First-principles data

[MACE-MPA-0 (machine-learned potential)] FeB-type HfSi (#62): formation energy = -0.83 eV per atom [observed: formation enthalpy = -34 kcal/mol (298 K, listed as formation energy)]
[rev-vdW-DF2] WSnSe₄ (#187): formation energy = -0.21 eV per atom